DFT results

phi-AgIn2 (I4/mcm), Hf substituting for In, 1 in 16; PET-MAD-S 1.6 (machine-learned potential); substitution energy: 0.2 eV